orthorhombic Ru2Si (001) on tetragonal PbTiO3 (100) by r2SCAN+rVV10 → shortest nearest-neighbor distance across the interface 1.77 Å, interface dipole Δ 0.764 eV
tetragonal FePt (001) on tetragonal InGaP2 (100) [zincblende (110)], coincidence cell 3 by r2SCAN+rVV10 → shortest nearest-neighbor distance across the interface 2.37 Å, interface dipole Δ -0.312 eV
Heusler Co2MnGe (110) on delafossite CuCrO2 (01-12) by r2SCAN+rVV10 → shortest nearest-neighbor distance across the interface 1.97 Å, interface dipole Δ 0.326 eV
fcc Au (111) on tetragonal NaMgAs (001), coincidence cell 2 by r2SCAN+rVV10 → shortest nearest-neighbor distance across the interface 2.72 Å, interface dipole Δ 2.61 eV
Pm-3m RuAl(110) on Fm-3m CaF2(111) by r2SCAN+rVV10 → shortest nearest-neighbor distance across the interface 1.97 Å, interface dipole Δ 1.07 eV
Fm-3m PbF2(110) on P3221 SiO2(01-11) by r2SCAN+rVV10 → shortest nearest-neighbor distance across the interface 1.61 Å
fcc Al (111) on hexagonal WS2 (0001) by r2SCAN+rVV10 → shortest nearest-neighbor distance across the interface 3.09 Å, interface dipole Δ -0.391 eV
tetragonal AgIn5Se8 (001) on cubic Si (100) by r2SCAN+rVV10 → shortest nearest-neighbor distance across the interface 2.25 Å, interface dipole Δ 0.542 eV
Fm-3m Ag(111) on I41/a SrMoO4(101), fit 3 by r2SCAN+rVV10 → shortest nearest-neighbor distance across the interface 2.44 Å, interface dipole Δ 1.30 eV
Fm-3m Ag(111) on Cmc21 Si2N2O(100), fit 3 by r2SCAN+rVV10 → shortest nearest-neighbor distance across the interface 2.24 Å, interface dipole Δ -1.06 eV
monoclinic TaSb2 (20-1) on rhombohedral CaGa2As2 (10-14) by r2SCAN+rVV10 → shortest nearest-neighbor distance across the interface 2.71 Å, interface dipole Δ 1.04 eV
I4/mmm Pt2Si(101) on P-3m1 CaMg2Sb2(0001) by r2SCAN+rVV10 → shortest nearest-neighbor distance across the interface 2.51 Å, interface dipole Δ 1.38 eV
cubic V3Sn (111) on orthorhombic TaVO5 (010) by r2SCAN+rVV10 → shortest nearest-neighbor distance across the interface 1.84 Å, interface dipole Δ -2.18 eV
cubic LaSe (100) on tetragonal Ba2OTe (001) by r2SCAN+rVV10 → shortest nearest-neighbor distance across the interface 3.25 Å, interface dipole Δ 0.179 eV
fcc Cu (111) on trigonal Er2O2Se (0001) by r2SCAN+rVV10 → shortest nearest-neighbor distance across the interface 2.11 Å, interface dipole Δ 1.38 eV
fcc Pb (100) on monoclinic HfZrO4 (001) [ferroelectric hafnia (100)] by r2SCAN+rVV10 → shortest nearest-neighbor distance across the interface 2.91 Å, interface dipole Δ -0.634 eV